* zincblende AsGa, C interstitial migration, q=0, unpaired electrons: 2: DFT (r2SCAN) (remark: The search reached its limit of time before it had tried every likely hop, so a lower path is likelier than usual; If the spin changes on the way, to 0 unpaired electrons, the barrier in r2SCAN could be as low as 0.86 eV; If the spin changes on the way, to 0 unpaired electrons, the barrier in HSE06 could be as low as 0.87 eV) migration barrier (in all three dimensions) 1.09 eV
* BiCu₂LaO₂S₂ (space group P4mm, #99), Zr_{La}, at the allowed chemical potentials that minimize its formation energy: r2SCAN with HSE06 band edges formation energy with Fermi level in mid gap 1.67 eV
* PrInO3 (space group Pnma), interstitial O, in the growth that favours it most: r2SCAN with HSE06 band edges formation energy with Fermi level in mid gap 2.70 eV
* C₃O₉Y₂ (space group I2₁3, #199), Ca_{Y}: hybrid DFT (HSE06) (remark: further charges may be stable) transition level above valence band (0/-1) 1.05 eV, transition level below conduction band (0/-1) 6.68 eV